With PBEsol, we obtain for MoSiC2 [P-4m2] a volume of 11.6 Å³ per atom. With GW (G0W0 from PBEsol), we obtain for Al2PAs [P3m1] (+2% biaxial strain in the (0001) plane) a theoretical smallest direct gap of 2.695 eV.